compound	symmetry	functional	result
Li2Sr3Zn2P4	P-3m1	r2SCAN meta-GGA	cell volume per atom 21.4 Å3/atom
Eu2Cu6P5	I4/mmm	r2SCAN meta-GGA	magnetic moment on the europium atom 6.72 μ_B